Simulation summary

1. RhNiAs in #129: the RPA on a second structure type (on r2SCAN's orbitals) relative energy ΔE of the half-Heusler structure (RPA) 122 meV atom⁻¹, abs(E_RPA − E_RPA(half-Heusler)) 122 meV atom⁻¹